Simulation summary

Compound & Space group & System & Functional & Remark & Result \\
\hline
Ru6CoAg & P4/mmm & - & HSE06 & - & density of states within about 0.4 eV of the Fermi level 0.867 states/eV per atom \\
FeAl6Si2 & P-62m & Ge_Si, 1/6 substitution & r²SCAN+SOC & - & density of states within about 0.4 eV of the Fermi level 0.344 states/eV per atom \\
VPt3S3Se5 & Cm & - & r²SCAN+D3(BJ) & - & density of states within about 0.4 eV of the Fermi level 0.278 states/eV per atom; spin polarisation near the Fermi level 52.69 %; largest spin moment on one atom 1.402 μB \\
Ta2WVS8 & P-6m2 & Bi substituting for S (site 4 of 4), 1 in 24 & LDA & - & density of states within about 0.4 eV of the Fermi level 0.641 states/eV per atom; spin polarisation near the Fermi level -2.14 %; largest spin moment on one atom 0.526 μB \\
Hf3Ti7Ga3Sb3 & P-62m & neutral Sb vacancy, 32-atom cell & HSE06 & - & density of states within about 0.4 eV of the Fermi level 0.570 states/eV per atom \\
Y2FePt3Si4 & C222 & Ga substituting for Si (site 1 of 3), 1 in 12 & PBEsol & doubtful: the average over energy may be far from the value at the Fermi level itself, and can even change the other way & density of states within about 0.4 eV of the Fermi level 0.451 states/eV per atom \\
Zr5NbCN5 & P4/mmm & Ta_Nb, 1/4 substitution & r²SCAN+SOC & - & density of states within about 0.4 eV of the Fermi level 0.278 states/eV per atom \\
RhCu2Al3 & P-3m1 & - & HSE06 & - & density of states within about 0.4 eV of the Fermi level 0.202 states/eV per atom \\
Fe6AlGe & P-6m2 & Ru_Fe (site 1 of 2), 1/18 substitution & PBEsol & - & density of states within about 0.4 eV of the Fermi level 0.881 states/eV per atom; spin polarisation near the Fermi level -14.50 %; net spin moment of the cell 35.57 μB; largest spin moment on one atom 2.169 μB \\
Rb2NaMgF6 & I4/mmm & - & r2SCAN & - & density of states within about 0.4 eV of the Fermi level 1.417 states/eV per atom \\
Ti2MnIr2NiAl2 & P-4m2 & neutral Mn_Ir (site 2 of 2), cell size N_atoms = 32 & LDA & - & density of states within about 0.4 eV of the Fermi level 0.577 states/eV per atom; spin polarisation near the Fermi level -13.71 %; net spin moment of the cell 1.305 μB; largest spin moment on one atom 0.721 μB \\
Mo3B2 & P4/mbm & - & LDA & - & density of states within about 0.4 eV of the Fermi level 0.508 states/eV per atom \\
Ta2WMoSe8 & P-6m2 & neutral V_Ta, cell size N_atoms = 36 & HSE06 & - & density of states within about 0.4 eV of the Fermi level 0.284 states/eV per atom \\
Hf6InSb & Pm-3 & Bi_Sb, 1/4 substitution & PBEsol & - & density of states within about 0.4 eV of the Fermi level 1.068 states/eV per atom \\
Sr4MnSnO8 & P4/mmm & Se substituting for O (next to 1 Sn), 1 in 16 & PBEsol & not the ground state & density of states within about 0.4 eV of the Fermi level 0.212 states/eV per atom; spin polarisation near the Fermi level 79.49 %; net spin moment of the cell 6 μB; largest spin moment on one atom 2.467 μB \\
HfNb2WN4 & P-6m2 & neutral V_W, cell size N_atoms = 32 & PBEsol & - & density of states within about 0.4 eV of the Fermi level 0.302 states/eV per atom \\
Ba2ScRuO6 & Fm-3m & La_Ba, 1/6 substitution & optPBE-vdW & not the ground state & density of states within about 0.4 eV of the Fermi level 0.374 states/eV per atom; spin polarisation near the Fermi level -16.54 %; net spin moment of the cell 5.447 μB; largest spin moment on one atom 1.611 μB \\
TaV5W6 & Immm & - & PBEsol & - & density of states within about 0.4 eV of the Fermi level 0.834 states/eV per atom; shear modulus (Hill average) 74.43 GPa; Young's modulus (Hill average) 204.0 GPa; Poisson's ratio (Hill average) 0.370; longitudinal speed of sound in a polycrystal 4.975 km/s; transverse speed of sound in a polycrystal 2.258 km/s \\
delta-tungsten mononitride & - & Se_N, 1/18 substitution & r2SCAN & - & density of states within about 0.4 eV of the Fermi level 0.478 states/eV per atom \\
ZnNi2Se4 & I41/amd & In_Zn, 1/4 substitution & HSE12 & - & density of states within about 0.4 eV of the Fermi level 0.460 states/eV per atom \\
La6PtZn5 & C2/m & - & SOGGA11 & - & density of states within about 0.4 eV of the Fermi level 0.855 states/eV per atom \\
TiNb2Cu & P4mm & - & BEEF-vdW & - & density of states within about 0.4 eV of the Fermi level 1.041 states/eV per atom \\
MgAu6 & P4/mmm & Li_Au (8-fold site), 1/24 substitution & PBEsol & - & density of states within about 0.4 eV of the Fermi level 0.275 states/eV per atom \\
Ti2Te3 & R-3 & neutral V_Ti (8-fold site), cell size N_atoms = 30 & MS0 & - & density of states within about 0.4 eV of the Fermi level 0.637 states/eV per atom \\